DFT results

r2SCAN+rVV10 run on trigonal CsLiGeF6 (P312) (remark: doubtful) finished: harmonic average of the effective mass of holes over crystal directions = 2.986 m_0
DFT (r2SCAN) run on tetragonal InAl2NP2 (I-4m2) finished: harmonic average of the effective mass of holes over crystal directions = 0.272 m_0
DFT (PBEsol) run on tetragonal AgZn2BO4 (I-42m) finished: harmonic average of the effective mass of holes over crystal directions = 1.425 m_0, shear modulus (VRH average) = 44.86 GPa, aggregate Young's modulus Y (VRH) = 123.2 GPa, elastic stiffness coefficient c11 = 233.6 GPa, elastic stiffness coefficient c12 = 161.8 GPa
BLYP run on tetragonal ordered Cd0.4Zn0.6Te (I-4m2) finished: harmonic average of the effective mass of holes over crystal directions = 0.164 m_0
DFT (PBEsol) run on monoclinic SnPbGe4S2Te4 (Cm) (remark: doubtful) finished: harmonic average of the effective mass of holes over crystal directions = 0.104 m_0
DFT (LDA) run on Li4OI2 (I4/mmm) finished: harmonic average of the effective mass of holes over crystal directions = 0.729 m_0, shear modulus (VRH average) = 19.91 GPa, aggregate Young's modulus Y (VRH) = 48.47 GPa, elastic stiffness coefficient c11 = 72.33 GPa, elastic stiffness coefficient c12 = 21.11 GPa
mBEEF run on tetragonal CsLiSe (P42/mmc) finished: harmonic average of the effective mass of holes over crystal directions = 1.931 m_0
DFT (r2SCAN) run on rhombohedral ordered Cs1.5Na1.5As (R-3m) (remark: doubtful) finished: harmonic average of the effective mass of holes over crystal directions = 1.747 m_0
hybrid DFT (HSE06) run on Ca2ZnO3 (C2/m) (remark: doubtful) finished: harmonic average of the effective mass of holes over crystal directions = 1.556 m_0
hybrid DFT (HSE06) run on monoclinic Hg4MgZnSeTe5 (Cm) finished: harmonic average of the effective mass of holes over crystal directions = 0.130 m_0, enthalpy of mixing ΔH_mix from the Cm end members Hg4Zn2SeTe5 and Hg4Mg2SeTe5 = -9.732 meV/atom
r2SCAN+rVV10 run on trigonal cobalt metaphosphate (CoP2O6) (P-31m) (remark: not the ground state; doubtful) finished: harmonic average of the effective mass of holes over crystal directions = 6.419 m_0
DFT (LDA) run on monoclinic Cs2Mg2CuAgSe4 (C2/m) (remark: doubtful) finished: harmonic average of the effective mass of holes over crystal directions = 0.670 m_0